| Formula | Case | Functional | Remark | Nearest surface Rh distance from adsorbate Al [angstrom] | Nearest-neighbor distance from adsorbate Al to surface Al [angstrom] | Nearest surface Al distance from adsorbate F [angstrom] | Length of the Al–C bond in the adsorbed state [angstrom] | Length of the C–H bond in the adsorbed state [angstrom] | Length of the Al–F bond in the adsorbed state [angstrom] |
|---|---|---|---|---|---|---|---|---|---|
| Al(CH₃)F adsorbed on the Al(CH₃)-precovered (6.9 nm⁻²), Al/Rh-terminated RhAl(110) surface | 1.01 nm² surface supercell | rev-vdW-DF2 | the layer rearranges into a higher form than its reference, and a lower one may exist; an adsorbed state may be short-lived | 2.51 | 2.77 | 1.98 | 1.98 | 1.10 | 1.84 |